Task: estimate the r²SCAN ΔSCF on r²SCAN+rVV10 geometries result for an N atom (in C4H13N2Si; bonded to 2 C and Si) of the adsorbed product of the step O-H* + SiH(NMe2)3 → O-SiH(NMe2)2* + HNMe2 on amorphous SiO2 with a surface OH density of 4.1 nm⁻² (adsorbed at an areal density of 0.69/nm²) (remark: not checked against measurements; one small patch, and a learned potential made the glass; the surface is metastable, as it has a lower form; the product may have lower forms).
Answer: ΔE_B(N 1s) relative to gas-phase 3DMAS (N bound to 2 C and Si) 0.37 eV, initial-state term of the nitrogen 1s core-level shift (CLS), taking nitrogen bonded to 2 C and Si in an isolated SiH[N(CH₃)₂]₃ molecule as zero 0.93 eV and final-state (screening) part of the N 1s shift (relative to N bonded to 2 C and Si in gaseous SiH(NMe2)3) -0.56 eV

Task: estimate the r²SCAN ΔSCF on r²SCAN+rVV10 geometries result for an N atom (in ClH7HfN3Si; bonded to 2 H and Hf; accepting an H bond from N) of the adsorbed product of the step Hf-N-H* + SiH2Cl2 → Hf-N-SiH2Cl* + HCl (earlier: HfCl4 binds at N-H and loses Cl as HCl, then NH3 replaces the grafted group's Cl with NH2, releasing HCl (three times)) on (0001) face of beta-Si3N4 bearing 6.0 NH2 and 6.0 NH species per square nanometre (adsorbed at an areal density of 0.67/nm²) (remark: not checked against measurements; the product may have lower forms).
Answer: N 1s binding energy shift relative to N bonded to 3 H in gas-phase NH3 -4.28 eV, N 1s initial-state shift vs. N bound to 3 H in NH3(g) -1.59 eV and screening term in ΔE_B(N 1s) relative to N bound to 3 H in NH3(g) -2.69 eV